When intermetallic NbCoCu4 (space group F-43m) (+3% biaxial strain in the (001) plane) is calculated with LDA (remark: doubtful: the average over energy may be far from the value at the Fermi level itself, and can even change the other way), the density of states within about 0.2 eV of the Fermi level is 0.411 states/eV per atom.

When intermetallic CoCu (space group P4/nmm) (at 10 GPa) is calculated with r2SCAN, the density of states within about 0.2 eV of the Fermi level is 0.567 states/eV per atom, the mean Fermi velocity is 4.607 10⁵ m/s, the spin polarisation near the Fermi level is -53.79 %, the largest spin moment on one atom is 1.796 μB and the enthalpy relative to the P-3m1 structure is 41.01 meV/atom.

We ran PBEsol on Nb2Mo2CN3 (space group P3m1) (at 4.5 GPa) and found that its density of states within about 0.2 eV of the Fermi level is 0.399 states/eV per atom.

When Ce2CuRuSi2 (cerium copper ruthenium silicide) (space group P-4m2) (-1.5% biaxial strain in the (001) plane) is calculated with r2SCAN, the density of states within about 0.2 eV of the Fermi level is 1.290 states/eV per atom, the spin polarisation near the Fermi level is 48.78 % and the largest spin moment on one atom is 0.940 μB.

When Zr4SnC2Se (space group P-6m2) (-0.75% biaxial strain in the (0001) plane) is calculated with HSE06, the density of states within about 0.2 eV of the Fermi level is 0.312 states/eV per atom, the energy relative to the unstrained cell is 1.806 meV/atom and the mean in-plane stress, positive in tension is -2.200 GPa.

We ran r2SCAN on Cr4Co2CAs (space group P-3m1) (on the lattice of Cr4Zn2CAs) and found that its density of states within about 0.2 eV of the Fermi level is 0.961 states/eV per atom, its spin polarisation near the Fermi level is 31.79 % and its largest spin moment on one atom is 3.042 μB.

We ran r2SCAN+SOC on A15 Nb3Sn (+2.4% uniaxial strain along [001]) and found that its density of states within about 0.2 eV of the Fermi level is 1.139 states/eV per atom, its energy relative to the unstrained cell is 2.014 meV/atom and its uniaxial stress, positive in tension is 2.895 GPa.

When Zr6CrSb2 (space group P-62m) is calculated with optB86b-vdW, the density of states within about 0.2 eV of the Fermi level is 0.917 states/eV per atom.

When HgSnSeTe (space group Amm2) (on the lattice of PbSnSeTe) is calculated with rVV10, the density of states within about 0.2 eV of the Fermi level is 0.540 states/eV per atom and the mean Fermi velocity is 4.496 10⁵ m/s.

We ran OFR2 on Hf2Ir2Co2InGa (space group P-4m2) (+2% biaxial strain in the (001) plane, other dimensions held) and found that its density of states within about 0.2 eV of the Fermi level is 0.644 states/eV per atom.

We ran LAK on intermetallic Mn2CoSn (space group F-43m) (at 10 GPa) and found that its density of states within about 0.2 eV of the Fermi level is 0.323 states/eV per atom, its mean Fermi velocity is 5.700 10⁵ m/s, its spin polarisation near the Fermi level is -9.34 % and its largest spin moment on one atom is 3.791 μB.

When Y2C electride (+2.25% shear strain between [11-20] and [0001]) is calculated with vdW-DF-C09, the density of states within about 0.2 eV of the Fermi level is 0.924 states/eV per atom, the mean Fermi velocity is 2.259 10⁵ m/s, the energy relative to the unstrained cell is 0.455 meV/atom and the shear stress is 0.295 GPa.

We ran HSE06 on Sc4Sb2BiP (space group P-3m1) and found that its density of states within about 0.2 eV of the Fermi level is 0.166 states/eV per atom.

When La2Ir4GaSn3 (space group P-4m2) is calculated with TASK, the density of states within about 0.2 eV of the Fermi level is 0.576 states/eV per atom.

When PtNi2Ga (space group I-4m2) is calculated with PBEsol, the density of states within about 0.2 eV of the Fermi level is 1.261 states/eV per atom and the mean Fermi velocity is 2.155 10⁵ m/s.

We ran r2SCAN on intermetallic Ti4IrNi3 (space group R-3m) (+0.8% biaxial strain in the (0001) plane) and found that its density of states within about 0.2 eV of the Fermi level is 1.179 states/eV per atom, its energy relative to the unstrained cell is 1.313 meV/atom and its mean in-plane stress, positive in tension is 1.944 GPa.

We ran rev-vdW-DF2 on Ru4IrPdGe2 (space group P-4m2) (on the lattice of Fe4IrPdGe2) and found that its density of states within about 0.2 eV of the Fermi level is 0.653 states/eV per atom.

We ran r2SCAN on intermetallic Rh5Pt4 (space group I4/mmm) (-0.75% uniaxial strain along [110]) and found that its density of states within about 0.2 eV of the Fermi level is 1.679 states/eV per atom, its energy relative to the unstrained cell is 0.664 meV/atom and its uniaxial stress, positive in tension is -1.890 GPa.

When Ni4CoAl5 (space group P4/mmm) (on the lattice of Ni4AgAl5) is calculated with PBEsol, the density of states within about 0.2 eV of the Fermi level is 0.495 states/eV per atom.

We ran r2SCAN on intermetallic NbMoAuAl5 (space group Pmm2) and found that its density of states within about 0.2 eV of the Fermi level is 0.312 states/eV per atom.

When intermetallic MnNiAl2 (space group P4/mmm) is calculated with MS0, the density of states within about 0.2 eV of the Fermi level is 0.355 states/eV per atom, the mean Fermi velocity is 5.481 10⁵ m/s, the spin polarisation near the Fermi level is -24.45 % and the largest spin moment on one atom is 2.410 μB.

When intermetallic Y4Ir3Au (space group P4/mmm) (+3% uniaxial strain along [100]) is calculated with HSE06, the density of states within about 0.2 eV of the Fermi level is 0.296 states/eV per atom.

We ran WC on intermetallic LaCdIn2Al4 (space group P4/mmm) and found that its density of states within about 0.2 eV of the Fermi level is 0.356 states/eV per atom.

We ran PBEsol+SOC on IrPt2Cu3 (space group Pmmm) and found that its density of states within about 0.2 eV of the Fermi level is 0.715 states/eV per atom.